Simulation summary

DFT-r2SCAN gives a Zn atom (bonded to 4 O; 3.64 Å from the defect) at interstitial H (charge -1; as H on metal; nearest metals Zn at 1.7 Å, Ga at 1.9 Å, Zn at 2.1 Å, Ga at 2.4 Å and Zn at 2.9 Å) in amorphous 1:3:6 indium-gallium-zinc oxide (remark: such values missed their lab check; a learned potential made the glass; usually not the lowest form at this charge) a quadrupole coupling C_Q of ⁶⁷Zn of 29.0 MHz and a field-gradient asymmetry η of 0.73.
DFT-r2SCAN gives a Zn atom (bonded to 4 O; 3.56 Å from the defect) at interstitial H (charge -1; as H on metal; nearest metals Ga at 1.7 Å, Zn at 1.7 Å, Zn at 2.7 Å, Ga at 3.3 Å and Ga at 3.3 Å) in amorphous InGaZnO4 (remark: such values missed their lab check; a learned potential made the glass; usually not the lowest form at this charge; includes a lasting rearrangement of the glass) a quadrupole coupling C_Q of ⁶⁷Zn of -23.8 MHz and a field-gradient asymmetry η of 0.28.
HSE06 on r2SCAN geometries gives a Zn atom (bonded to 5 O; 2.56 Å from the defect) at an O vacancy with one H 2.1 Å away (charge -1; as H on metal; the missing O was bonded to 1 Ga and 2 Zn; the metals nearest to the vacant site are Ga at 1.5 Å, Zn at 1.6 Å, Zn at 1.9 Å, Ga at 3.3 Å and Zn at 3.4 Å) in amorphous In-Ga-Zn oxide (In:Ga:Zn = 1:1:4) (remark: such values missed their lab check; a learned potential made the glass; it may ionize in a larger cell; metals trap two of the electrons, and in HSE06 such forms are almost never as stable as charge +1) a quadrupole coupling C_Q of ⁶⁷Zn of 19.7 MHz.
HSE06 on r2SCAN geometries gives a Zn atom (bonded to 4 O; 2.90 Å from the defect) at interstitial H (charge +1; as a hydroxyl; nearest metals Zn at 2.2 Å, Zn at 2.4 Å, Zn at 2.6 Å, Zn at 2.7 Å and In at 2.8 Å) in amorphous In-Zn oxide (In:Zn = 1:5) (remark: such values missed their lab check; a learned potential made the glass) a quadrupole coupling C_Q of ⁶⁷Zn of -21.6 MHz.
DFT-r2SCAN gives a Zn atom (bonded to 4 O; 2.91 Å from the defect) at an O vacancy with one H 2.2 Å away (charge -1; as H on metal; the missing O was bonded to 2 In and 1 Zn; the metals nearest to the vacant site are Zn at 1.7 Å, In at 2.0 Å, In at 2.4 Å, Zn at 2.9 Å and Ga at 3.5 Å) in amorphous 2:1:2 indium-gallium-zinc oxide (remark: such values missed their lab check; a learned potential made the glass; metals trap two of the electrons, and in HSE06 such forms are almost never as stable as charge +1; the sign means little, as η is near 1) a quadrupole coupling C_Q of ⁶⁷Zn of -14.2 MHz and a field-gradient asymmetry η of 0.97.
LAK on r2SCAN geometries predicts that a Zn atom (bonded to 4 O; 2.35 Å from the defect) at an O vacancy holding one H (charge -1; as H on metal; the missing O was bonded to 2 In, 1 Ga and 1 Zn; nearest metals Ga at 2.1 Å, In at 2.1 Å, Zn at 2.5 Å, In at 2.5 Å and In at 3.6 Å) in amorphous 3:2:1 indium-gallium-zinc oxide (remark: such values missed their lab check; a learned potential made the glass; metals trap two of the electrons, and in HSE06 such forms are almost never as stable as charge +1; includes a lasting rearrangement of the glass; the sign means little, as η is near 1) has a quadrupole coupling C_Q of ⁶⁷Zn of 17.4 MHz.
DFT-r2SCAN predicts that a Zn atom (bonded to 4 O; 3.49 Å from the defect) at interstitial H (charge +1; as a hydroxyl; nearest metals In at 2.4 Å, Zn at 2.4 Å, In at 2.7 Å, Zn at 2.7 Å and In at 2.7 Å) in amorphous In-Zn mixed oxide with a molar In-to-Zn ratio of 1:1 (remark: such values missed their lab check; a learned potential made the glass; the sign means little, as η is near 1) has a quadrupole coupling C_Q of ⁶⁷Zn of -12.8 MHz and a field-gradient asymmetry η of 0.94.
HSE06 on r2SCAN geometries predicts that a Zn atom (bonded to 4 O; 2.33 Å from the defect) at interstitial H (charge -1; as a hydroxyl; nearest metals Zn at 2.3 Å, Ga at 2.4 Å, Ga at 2.5 Å, Zn at 2.6 Å and Ga at 3.3 Å) in amorphous Ga-Zn mixed oxide with a molar Ga-to-Zn ratio of 2:1 (remark: such values missed their lab check; a learned potential made the glass; it may ionize in a larger cell; metals trap two of the electrons) has a quadrupole coupling C_Q of ⁶⁷Zn of 33.2 MHz.
DFT-r2SCAN predicts that a Zn atom (neighbours O at 1.89, 1.98 and 1.99 Å; nearest metal Zn at 2.72 Å; 2.09 Å from the defect) at an O vacancy (charge +2; the missing O was bonded to 1 Ga and 3 Zn; nearest metals Zn at 2.1 Å, Ga at 2.3 Å, Zn at 2.5 Å, Zn at 2.7 Å and Zn at 2.9 Å) in amorphous Ga-Zn oxide (Ga:Zn = 1:2) (remark: such values missed their lab check; a learned potential made the glass; includes a lasting rearrangement of the glass) has a quadrupole coupling C_Q of ⁶⁷Zn of 39.1 MHz and a field-gradient asymmetry η of 0.60.
DFT-r2SCAN predicts that a Zn atom (bonded to 4 O at 1.88 to 2.31 Å) in amorphous 2:3:1 indium-gallium-zinc oxide (defect-free, quenched sample 5) (remark: such values missed their lab check; a learned potential made the glass) has a quadrupole coupling C_Q of ⁶⁷Zn of 37.4 MHz and a field-gradient asymmetry η of 0.61.
LAK on r2SCAN geometries gives a Zn atom (bonded to 4 O; to 5 O without the defect; 3.27 Å from the defect) at interstitial H (charge -1; as H on metal; nearest metals Zn at 1.6 Å, In at 2.2 Å, Zn at 2.4 Å, In at 3.1 Å and Zn at 3.1 Å) in amorphous In-Zn mixed oxide with a molar In-to-Zn ratio of 1:2 (remark: such values missed their lab check; a learned potential made the glass; usually not the lowest form at this charge) a quadrupole coupling C_Q of ⁶⁷Zn of 35.1 MHz.
DFT-r2SCAN predicts that a Zn atom (bonded to 4 O; 3.85 Å from the defect) at an O vacancy (charge +2; the missing O was bonded to 2 Ga and 1 Zn; nearest metals Ga at 1.9 Å, Zn at 2.2 Å, Zn at 3.3 Å, Zn at 3.5 Å and Zn at 3.5 Å) in amorphous Ga-Zn mixed oxide with a molar Ga-to-Zn ratio of 1:5 (remark: such values missed their lab check; a learned potential made the glass; includes a lasting rearrangement of the glass) has a quadrupole coupling C_Q of ⁶⁷Zn of 29.9 MHz and a field-gradient asymmetry η of 0.78.
HSE06 on r2SCAN geometries predicts that a Zn atom (bonded to 4 O; 3.59 Å from the defect) at an O vacancy (charge +2; the missing O was bonded to 1 In and 3 Ga; nearest metals Ga at 2.1 Å, Ga at 2.2 Å, Ga at 2.3 Å, In at 2.5 Å and Ga at 3.1 Å) in amorphous In-Ga-Zn oxide (In:Ga:Zn = 1:4:1) (remark: such values missed their lab check; a learned potential made the glass; includes a lasting rearrangement of the glass; the sign means little, as η is near 1) has a quadrupole coupling C_Q of ⁶⁷Zn of 15.0 MHz.
LAK on r2SCAN geometries predicts that a Zn atom (bonded to 5 O; to 4 O without the defect; 3.43 Å from the defect) at an O vacancy with one H 2.2 Å away (charge -1; as H on metal; the missing O was bonded to 1 In and 2 Ga; the metals nearest to the vacant site are Ga at 1.0 Å, Ga at 1.8 Å, In at 2.7 Å, In at 3.0 Å and Zn at 3.4 Å) in amorphous 2:1:1 indium-gallium-zinc oxide (remark: such values missed their lab check; a learned potential made the glass; metals trap two of the electrons, and in HSE06 such forms are almost never as stable as charge +1) has a quadrupole coupling C_Q of ⁶⁷Zn of -29.1 MHz.
DFT-r2SCAN gives a Zn atom (bonded to 4 O; 2.33 Å from the defect) at interstitial H (charge +1; as a hydroxyl; nearest metals Zn at 2.3 Å, In at 2.5 Å, In at 2.5 Å, In at 2.7 Å and In at 2.8 Å) in amorphous In-Zn oxide (In:Zn = 1:3) (remark: such values missed their lab check; a learned potential made the glass) a quadrupole coupling C_Q of ⁶⁷Zn of -17.1 MHz and a field-gradient asymmetry η of 0.52.
HSE06 on r2SCAN geometries predicts that a Zn atom (bonded to 5 O at 2.00 to 2.20 Å) in amorphous In-Zn mixed oxide with a molar In-to-Zn ratio of 2:1 (defect-free, quenched sample 7) (remark: such values missed their lab check; a learned potential made the glass) has a quadrupole coupling C_Q of ⁶⁷Zn of -12.7 MHz.